When orthorhombic La3NSe3 [Pnma] is calculated with r2SCAN+rVV10 shifted to the HSE06 gap, the refractive index at 589 nm for light polarized along a is 2.91, the refractive index nb at 589 nm is 2.86 and the n (E ∥ c, λ = 589 nm) is 2.90.